Simulation summary

## AlScO3 (No. 155), R32 order with 88% unlike pairs
DFT (PBE) results
remark: doubtful: it includes the strain energy of another functional's geometry
total energy with respect to the R32 configuration with 75% unlike-atom pairs: 8.659 meV atom⁻¹

## InAlO3 (R32), R32 order with 88% unlike pairs
r2SCAN meta-GGA results
remark: doubtful: it includes the strain energy of another functional's geometry
total energy with respect to the R32 configuration with 75% unlike-atom pairs: 24.92 meV atom⁻¹